Computed values

## Al3NiPtPdZr3 (P-6)
MACE-MPA-0 (machine-learned potential) results
energy of formation: -0.83 eV per atom

## InCaSeS (R3m)
DFT-PBEsol results
energy of formation: -1.15 eV per atom

## Bi2Sb4O8Te (P-1)
DFT-PBEsol results
energy of formation: -1.13 eV per atom

## Al6CuCa (P4/mmm)
hybrid DFT (HSE06) results
energy of formation: -0.20 eV per atom